Calculations on a vacant Hf site complexed with a vacant O site in baddeleyite-type HfO2 (net charge -1, electron spin 1/2, host O site with 3 bonds to Hf averaging 2.08 Å, symmetry close to C1) with PBEsol on HSE06 geometries (remark: this charge is never the stable one) yield a net spin on all the Hf atoms of -0.02 electrons and a net spin on all the O atoms of 1.02 electrons.